Q: What does transition-state theory on ωB97M-V//r2SCAN+rVV10 give for the reaction O-[C3H9Si]* + HfCl4 → O-HfCl3* + [C3H9Si]Cl at a full inhibitor layer of (dimethylamino)trimethylsilane (bound by SiMe3(NMe2) + H* → SiC3H9* + C2H7N; 3.3 per nm²) on Si0.5Ge0.5(100) with OH on each dimer's Si and H on its Ge, on alternate sides of the row (in-plane cell area 1.22 nm², pressure of the gas 10 Pa) (remark: not checked against measurements; a higher saddle may lie on the way; one random arrangement of the alloy; with estimated vibrations)?
A: The log10(r_net / s⁻¹) per site at 150 °C, competing reactions neglected is -25.2, the log10(r_net / s⁻¹) per site at 250 °C, competing reactions neglected is -20.5 and the log10(r_net / s⁻¹) per site at 350 °C, competing reactions neglected is -17.3.

Q: What does transition-state theory on optB88-vdW//r2SCAN+rVV10 give for the reaction [C8H18O3P]* + Mo(CO)6 → [C8H18O3P]Mo(CO)5* + CO at a full inhibitor layer of octylphosphonic acid (bound by OctPO3H2 → PC8H18O3* + ½ H2; 5.9 per nm²), less one molecule per cell, on clean Mo(110) surface (in-plane cell area 1.54 nm², pressure of the gas 10 Pa) (remark: not checked against measurements; from a constrained structure, not a true saddle; the reference layer relaxed to a lower form; with estimated vibrations)?
A: The log10(k/s⁻¹) from the adsorbed state at 250 °C is -48.7.

Q: What does transition-state theory on optB88-vdW//r2SCAN+rVV10 give for the reaction F* + HfCl4 → Cl* + HfFCl3 at a full inhibitor layer of (dimethylamino)trimethylsilane (bound by SiMe3(NMe2) → SiMe3(NMe2)*; 0.9 per nm²) on amorphous Al2O3 surface with 7.2 F atoms per nm² (in-plane cell area 1.11 nm², pressure of the gas 10 Pa) (remark: not checked against measurements; one patch of a glass that a learned potential made; the slab has a lower form; with estimated vibrations)?
A: The Arrhenius activation energy for desorption of the gaseous product at 250 °C is 1.27 eV and the log10 k in s⁻¹ for the product desorption step at 250 °C is 5.5.

Task: estimate the transition-state theory on r2SCAN+rVV10 result for MoCl5 adsorbed on a full inhibitor layer of (dimethylamino)trimethylsilane (bound by SiMe3(NMe2) → SiC5H14N* + ½ H2; 1.9 per nm²) on bare c-TaN(100) (distorted) (in-plane cell area 1.54 nm², pressure of the gas 10 Pa) (remark: not checked against measurements; its electronic state is in doubt; the ideal slab's distortion is peculiar to this cell; with estimated vibrations).
Answer: lg θeq for molecular adsorption at 400 °C, with no reactions considered 0.0

Task: estimate the transition-state theory on r2SCAN+rVV10 result for the reaction Ru(tmm)(CO)3 → C7H5O3Ru* + H* (by C-H scission; Ru(tmm)(CO)3 = tricarbonyl(trimethylenemethane)ruthenium) at a full inhibitor layer of (dimethylamino)dimethyl(octyl)silane (bound by SiMe2(nOct)(NMe2) → SiC12H28N* + ½ H2; 1.9 per nm²) on bare Ru(0001) (1.57 nm² cell, gas at 10 Pa) (remark: not checked against measurements; an unconfirmed saddle; assumes that the H is carried off; no path to this product was searched; with estimated vibrations).
Answer: log10(r_net / s⁻¹) per site at 150 °C, competing reactions neglected 0.9, log10(r_net / s⁻¹) per site at 250 °C, competing reactions neglected 0.5 and log10(r_net / s⁻¹) per site at 350 °C, competing reactions neglected 0.2

Q: What does r2SCAN+rVV10 give for MoOCl4 adsorbed on a full inhibitor layer of 3-hexyne (bound by hexyne → C6H9* + ½ H2; 2.8 per nm²), less one molecule per cell, on clean TiN(100) (1.78 nm² supercell) (remark: not checked against measurements; its electronic state is in doubt)?
A: The molecular adsorption energy, E(surface + molecule) − E(surface) − E(molecule) is -5.43 eV.

Task: estimate the transition-state theory on r2SCAN+rVV10 result for MoO2Cl2 adsorbed on a full inhibitor layer of pyridine (bound by pyridine → C5H4N* + H*; 2.0 per nm²) on amorphous MoO3 surface bearing 4.1 OH groups per square nanometer, a model of the native oxide on Mo metal (in-plane cell area 1.46 nm², pressure of the gas 10 Pa) (remark: not checked against measurements; a structure isn't fully relaxed; its electronic state is in doubt; one patch of a glass that a learned potential made; with estimated vibrations).
Answer: lg θeq for molecular adsorption at 400 °C, with no reactions considered -0.8

Q: What does transition-state theory on rev-vdW-DF2//r2SCAN+rVV10 give for the reaction C4H9S* → C4H8 + S* + H* at a full inhibitor layer of butanethiol (bound by BuSH + OH* → C4H9S* + H2O; 3.8 per nm²) on hydroxylated monoclinic HfO2(-111), with 2.3 terminal OH and 2.3 bridging OH per nm² (1.31 nm² cell) (remark: r2SCAN+rVV10 missed its lab check on layers' densities and losses; with estimated vibrations)?
A: The common logarithm of the forward-reaction rate coefficient in s⁻¹ at 250 °C is -10.9.

Task: estimate the transition-state theory on ωB97M-V//r2SCAN+rVV10 result for the reaction [C6H5N]H* + Hf(NMe2)4 → [C6H5N]Hf(NMe2)3* + HNMe2 (Hf(NMe2)4 = tetrakis(dimethylamido)hafnium) at a full inhibitor layer of aniline (bound by aniline + OH* → C6H6N* + H2O; 3.3 per nm²), less one molecule per cell, on hydroxylated hexagonal La2O3(0001) (10.0 OH/nm²) (in-plane cell area 1.20 nm², pressure of the gas 10 Pa) (remark: not checked against measurements; the slab has a lower form; the surface has many forms, and lower ones may exist; with estimated vibrations).
Answer: log10(r_net / s⁻¹) per site at 150 °C, competing reactions neglected -8.3, log10(r_net / s⁻¹) per site at 250 °C, competing reactions neglected -7.6 and log10(r_net / s⁻¹) per site at 350 °C, competing reactions neglected -7.1

Q: What does transition-state theory on r2SCAN+rVV10 give for the reaction [C6H5S]* + Ru(tmm)(CO)3 → [C6H5S]Ru(tmm)(CO)2* + CO (Ru(tmm)(CO)3 = tricarbonyl(trimethylenemethane)ruthenium) at a full inhibitor layer of benzenethiol (bound by PhSH → C6H5S* + ½ H2; 5.4 per nm²) on bare Cu(111) (1.48 nm² cell, gas at 10 Pa) (remark: not checked against measurements; from a constrained structure, not a true saddle; with estimated vibrations)?
A: The log10 of the prefactor of the reaction from the adsorbed state in s⁻¹ at 250 °C is 12.6 and the log10(k/s⁻¹) from the adsorbed state at 250 °C is -79.2.

Q: What does rev-vdW-DF2//r2SCAN+rVV10 give for bis(ethylcyclopentadienyl)ruthenium adsorbed on a full inhibitor layer of aniline (bound by aniline + OH* → C6H6N* + H2O; 4.9 per nm²) on hydroxylated wurtzite ZnO(0001) (5.6 bridging OH/nm²) (1.44 nm² supercell) (remark: not checked against measurements; the polar slab has an unscreened field)?
A: The molecular adsorption energy, E(surface + molecule) − E(surface) − E(molecule) is -0.68 eV.

Task: estimate the transition-state theory on r2SCAN+rVV10 result for the reaction C8H18O3P* + H* → C8H18 + HO3P* at a full inhibitor layer of octylphosphonic acid (bound by OctPO3H2 + NH2* → PC8H18O3* + NH3; 4.3 per nm²) on amorphous Si3N4 surface with 4.3 NH2 nm⁻² and 4.3 NH nm⁻² (1.16 nm² supercell) (remark: this method missed its lab check on layers' densities and losses; its edge-sharing tetrahedra may be unusually reactive; one patch of a glass that a learned potential made; the slab has a lower form).
Answer: Arrhenius activation energy of the forward reaction at 250 °C 2.77 eV, log₁₀(Af/s⁻¹) at 250 °C 13.7 and common logarithm of the forward-reaction rate coefficient in s⁻¹ at 250 °C -13.0